Computed values

Compound, Symmetry, Case, Theory, Remark, Result
ordered Ba0.2Sr0.8O, "C2/m, no. 12", -, HSE06, -, computed band gap 4.40 eV
BiGaO3, Pcca, (010) surface, r2SCAN+rVV10, -, ionization energy 4.89 eV
BeZn3S4, "I-42m, no. 121", "temperature: 600, bands: hse06, carriers: electrons, doping: 19", "AMSET without the carriers' screening of phonons (r2SCAN's bands fitted to HSE06's, with spin-orbit coupling)", -, Seebeck coefficient with 10¹⁹ electrons per cm³ at 600 K by AMSET -229 μV/K; peak power factor with electrons at 600 K by AMSET 10.5 μW/(cm K²); peak power factor with electrons at 600 K by AMSET along the best axis 11.9 μW/(cm K²); ratio of the best axis's peak power factor with electrons at 600 K by AMSET to the worst axis's at that doping 1.1; peak figure of merit with electrons at 600 K for an assumed lattice 0.25
SnSr6O8, "Fm-3m, no. 225", -, r2SCAN, -, net moment 0.00 μB/atom
Mg4La3Si4, "Immm, no. 71", -, "r2SCAN, for the best-conducting or the mean polarisation", above a zero of ε1 at 0.39 eV that is too damped to count, energy of the lowest plasmon for the best-conducting or the mean polarisation 13.26 eV
Sn2FeZnO6, "P1, no. 1", -, r2SCAN+U, -, energy of formation -1.77 eV/atom
tau-manganese aluminum (101) surface, "P4/mmm, no. 123", -, r2SCAN, -, work function 4.65 eV
AuSbSe, Pca21, -, r2SCAN+rVV10, -, energy of formation -0.14 eV/atom
AgCuMgSiS4, Pc, -, "r2SCAN, of the electrons alone, at long wavelengths", -, birefringence 0.091; refractive index 2.375
Sc2AsSe, "R-3m, no. 166", -, r2SCAN, -, shear modulus 59 GPa; Young's modulus 144 GPa
PbRb2O3, "Pnma, no. 62", -, r2SCAN, -, lattice thermal conductivity along a at 300 K by the Boltzmann equation in r2SCAN 1.65 W/(m K); lattice thermal conductivity along b at 300 K by the Boltzmann equation in r2SCAN 1.00 W/(m K); lattice thermal conductivity along c at 300 K by the Boltzmann equation in r2SCAN 0.82 W/(m K); free path beyond which half of the heat is carried at 300 K by the Boltzmann equation in r2SCAN 4.9 nm; mean lattice thermal conductivity with one isotope of each element at 300 K by the Boltzmann equation in r2SCAN 1.16 W/(m K); share of the heat-carrying phonons' scattering that is by four-phonon collisions at 300 K by the Boltzmann equation in r2SCAN 14.8 %
SnCdCu2Se2S2, "C2, no. 5", -, PBEsol with ACBN0's U's, -, computed band gap by ACBN0 0.24 eV
CaV2O6 (calcium metavanadate), "C2/m, no. 12", -, HSE06, -, computed band gap 4.59 eV
CuRb2Sb, "Cmcm, no. 63", -, r2SCAN, -, shear modulus 7 GPa; Young's modulus 17 GPa
MgCaBaP2, "P3m1, no. 156", temperature: 300, r2SCAN, -, lattice thermal conductivity along c at 300 K by the Boltzmann equation in r2SCAN 2.51 W/(m K)
Al2NiSc, "Cmcm, no. 63", -, r2SCAN, -, phonon-limited resistivity at 300 K 17.1 μΩ cm
GaYN2, "Pna21, no. 33", -, r2SCAN, -, shear modulus 46 GPa; Young's modulus 126 GPa
ordered Mg0.5Hg0.5O, "R-3m, no. 166", -, Boltzmann equation in r2SCAN, -, "share of the lattice thermal conductivity that is tunnelling between modes at 300 K by the Boltzmann equation in r2SCAN 0.98 %; ratio of the best direction's lattice thermal conductivity to the worst's at 300 K by the Boltzmann equation in r2SCAN 1.60; lattice thermal conductivity in r2SCAN at 300 K in the worst direction 18.1 W/(m K); mean width of the phonons, as a share of their frequency, at 300 K by the Boltzmann equation in r2SCAN 2.02 %; mean lattice thermal conductivity at 300 K by the Boltzmann equation in r2SCAN 21.69 W/(m K)"
Li2Pd, P6/mmm, -, G0W0 from r2SCAN, -, lifetime of electrons at 2 eV by G0W0 4.6 fs; inelastic mean free path of electrons at 2 eV by G0W0 4.1 nm; inelastic mean free path of electrons at 5 eV by G0W0 1.2 nm; lifetime of holes at 2 eV by G0W0 10.6 fs; inelastic mean free path of holes at 2 eV by G0W0 3.4 nm
SnTiSc, "P4/nmm, no. 129", -, r2SCAN+rVV10, -, bulk modulus 90 GPa
TcMg2Sc3, "Cmmm, no. 65", -, revTPSS, -, computed band gap 0.00 eV
ordered MgSn0.5Si0.5N2, "Pmn21, no. 31", "donors: 10, acceptors: 10, bias: 0.3", "Kwant, on bands from r2SCAN with spin-orbit coupling", -, tunnelling current at a reverse bias of 0.3 V -0.5 log₁₀ of A/cm²; tunnelling resistance at zero bias 1.9 log₁₀ of Ω cm²; peak forward tunnelling current -3.63 log₁₀ of A/cm²
MnPd3Ge2, Pnma, (011) surface, r2SCAN, -, surface energy 1.25 J/m2
WCa2SrN4, "Pbca, no. 61", -, DD-RSH-CAM with spin-orbit coupling, -, computed band gap 4.39 eV
VMo2O6, Pmn21, -, r2SCAN+U, -, volume 11.0 Å³/atom
Sc3Ni3Zn, Cmcm, -, r2SCAN, -, energy of formation -0.46 eV/atom
ordered CdTe0.25S0.75, "I-42m, no. 121", -, r2SCAN+rVV10, -, volume 27.2 Å³/atom
BeCd3Te4, "P-43m, no. 215", -, "AMSET (r2SCAN's bands fitted to HSE06's, with spin-orbit coupling)", -, share of polar phonons in the pure crystal's scattering of electrons at 300 K 97 %; ratio of the best axis's peak power factor with electrons at 300 K by AMSET to the worst axis's at that doping 1.0; peak power factor with electrons at 300 K by AMSET along the best axis 7.0 μW/(cm K²); conductivity with 10¹⁹ electrons per cm³ at 300 K by AMSET 694 S/cm; mobility with 10¹⁹ electrons per cm³ at 300 K by AMSET 433 cm²/(V s)
BiAsO4, P21/c, -, r2SCAN, -, computed Kane energy of the transition across the least direct gap 0.59 eV
Ta2Zr2C3, "C2/m, no. 12", -, r2SCAN, -, phonon-limited resistivity at 300 K along the best direction 13.35 μΩ cm
Pd3P2S8 (palladium thiophosphate), "P-3m1, no. 164", -, r2SCAN+rVV10, -, net moment 0.00 μB/atom
ZnV (001) surface, "P4/mmm, no. 123", -, r2SCAN, -, surface energy 2.29 J/m2